Calculated properties

one H2 molecule on free-standing monolayer 1H-MoS2 with a hole of one ring (three Mo and three S columns), in its physisorption well | r²SCAN+rVV10 (remark: the molecule can also react with the sheet) | largest displacement of an atom of the sheet 0.01 Å | net spin moment 0.00 μB | size of the largest atomic moment that opposes the main one (in its PAW sphere) 0.32 μB | size of the largest atomic moment (in its PAW sphere) 0.39 μB
MgO, Ga<sub>Mg</sub> defect, charge 0, spin 1/2, about Oh symmetry, nucleus: Mg with 6 O at 2.06 to 2.11 Å, 4.24 Å from the atom with the most spin, mean of 6 alike | PBEsol on HSE06 geometries (remark: this charge is never the stable one; the isotropic part lacks core polarization) | isotropic ²⁵Mg hyperfine coupling a -8.70 MHz | axial ²⁵Mg hyperfine coupling b (A∥ = a + 2b) -0.27 MHz
amorphous Ga-Zn oxide (Ga:Zn = 2:1), O atom (bonded to 3 Ga; 3.88 Å from the defect) at interstitial H (charge +1; as a hydroxyl; nearest metals Zn at 2.4 Å, Ga at 2.5 Å, Ga at 2.8 Å, Ga at 2.8 Å and Ga at 2.9 Å) | r²SCAN (remark: such values missed their lab check; a learned potential made the glass; includes a lasting rearrangement of the glass) | quadrupole coupling C_Q of ¹⁷O 4.38 MHz | field-gradient asymmetry η 0.59
cubic Ga<sub>3</sub>AlP<sub>4</sub> (P-43m), Pb<sub>Al</sub> defect, chemically ordered alloy | HSE (remark: this method missed its lab check on levels) | emission width at 300 K (hole capture at charge 0) 0.30 eV
F on O's site in amorphous InGaZnO4, at an O site originally bonded to Zn at 1.91 Å, In at 2.16 Å, In at 2.16 Å, In at 2.29 Å | HSE (remark: a learned potential made the glass; not checked against measurements; one site in one model) | Fermi level, counted upwards from the conduction band minimum, at which the ion takes two electrons and parts into a neutral O vacancy and a distant ion (charge +1) 0.71 eV
HfF4(100), ligand transfer F* + Ti(NMe2)4 → NMe2* + TiF(NMe2)3, which hands NMe2 to a top Hf atom (originally bonded to 6 F), 1.52 nm² cell | r²SCAN+rVV10 (remark: not checked against measurements) | adsorption energy before reaction (negative if bound) -2.05 eV | reaction energy (from the separated reactants to the separated products) -0.56 eV | reaction energy (from the separated reactants to the adsorbed products, before desorption) -2.01 eV | desorption energy of the gaseous product 1.46 eV
rutile TiO2 (P42/mnm), Re on Ti's site, net spin 0 μB at charge +3 and 1 μB at charge +2 | DD-r²SCAN (remark: depends on the cell's size) | transition level above valence band (+3/+2) 1.89 eV | transition level below conduction band (+3/+2) 1.58 eV
(0001) face of bare cobalt, ordered monolayer of the phosphonic acid C6H6F9O3P (R-PO(OH)2 → RPO3H* + ½ H2, R = 1H,1H,2H,2H-perfluorohexyl), areal density 3.17 nm⁻², 1-molecule supercell | rev-vdW-DF2 (remark: this kind of calculation missed its lab check; such changes were mostly too negative) | change in work function on coating -0.23 eV
orthorhombic Hf0.5Zr0.5O2 between W(001) electrodes with 6.0 more O per nm², W atom (bonded to 1 H at 1.87 Å, 2 O at 2.03 to 2.08 Å and 6 W at 2.72 to 3.27 Å; bonded to the added H; in the electrode's outer plane that the polarization points away from) at interstitial H (0.9 Å outside the electrode's outer plane that the polarization points away from) in a stack | r²SCAN (remark: one small model of the interface; the stack has a lower, rebuilt form) | Bader charge of W (ground state) 0.96 e
antipolar orthorhombic (Pbca) Hf0.25Zr0.75O2 with Mg on 3.12% of the cation sites and compensating vacancies on 1.56% of the O sites, stress-free, one quasi-random Zr24Hf7MgO63 cell | r²SCAN+rVV10 (remark: not checked against measurements) | energy relative to the polar Pca21 phase -12.2 meV per formula unit
a free-standing (001) film of 6 cation layers cut from monoclinic (P21/c) ZrO2, 2×1 cell, bare, doped with 1 Mg for Zr and 1 O vacancy per 54 Å² cell, dopants in the middle layers | r²SCAN+rVV10 (remark: not checked against measurements; the doped film is only metastable) | mean effective coordination number of Mg 4.9 | mean bond length of Mg 2.041 Å | mean Bader charge of Mg 1.69 e | shortest distance from Mg to O vacancy 2.30 Å | mean change in the bond vectors far from the dopants 0.13 Å
cubic HfC (Fm-3m), V_Hf–F complex | PBEsol on rescaled r²SCAN geometries (remark: not checked against measurements; the lone vacancy reconstructs, with host C displaced off the lattice sites) | log10 of the vacancies per host atom needed to trap half of the F (100 °C) -69.7 | log10 of the vacancies per host atom needed to trap half of the F (400 °C) -38.2 | log10 of the vacancies per host atom needed to trap half of the F (800 °C) -23.6
hexagonal MoC (P-6m2), V_Mo–F complex, F surrounded by 5 Mo and 4 C, with matrix C pushed off the regular sites | r²SCAN+rVV10 on rescaled r²SCAN geometries (remark: not checked against measurements) | binding energy of interstitial F to the vacancy (positive if they attract, without zero-point energy) 3.94 eV | binding energy of interstitial F to the vacancy (positive if they attract, with zero-point energy from r2SCAN) 4.00 eV
bare Si(100)-p(2×2) with buckled dimers, reaction AlEt3 → AlEt2* + Et* (dissociative adsorption), simulation cell of area 1.18 nm² | r²SCAN+rVV10 (remark: this method missed its lab check on barriers; no saddle was found; the barrier from the intact adsorbed state is unknown) | activation barrier (from the start of the path) 0.00 eV
thermal ALD of ruthenium films on Ru(10-15) from the diene complex Ru(dmbd)(CO)<sub>3</sub> with O<sub>2</sub> as the second reactant, doses: 10 Pa for 2 s then 100 Pa for 10 s, with 5 s purges, dmbd: 2,3-dimethylbutadiene | a mean-field microkinetic model on RPBE//rev-vdW-DF2 (worse than guessing on published processes) (remark: this model missed its lab check; every site acts as a step edge in the model; the precursor already loosens a ligand as it lands; the model has no sink for the precursor's carbon, so any that stays limits growth; saturation is unsure, as dense layers rebuild the surface; etching; that may be false, as this functional puts deposition too far uphill; etching may be this functional's error) | net Ru growth per cycle (300 °C) -170 atoms/nm²
gas-phase proton-transfer reaction SiH<sub>2</sub>I<sub>2</sub> + PH<sub>3</sub> → PH<sub>2</sub>SiH<sub>2</sub>I + HI | CCSD(T)//ωB97X-D3(BJ) | reaction enthalpy at 298 K 54.7 kJ/mol